Computed values

According to r2SCAN, interstitial H in amorphous InGaZnO4 of low density (5.24 g/cm³) (charge +1, as a hydroxyl whose O is bonded to Zn at 2.20 Å, In at 2.21 Å, In at 2.26 Å, with the next O 2.36 Å from H) (remark: a learned potential made the glass; this method's wavenumbers just missed their lab check) has a harmonic O-H stretching frequency of 3598 cm^-1, a r(O–H) of 0.975 Å and a Bader charge on H of 0.60 e.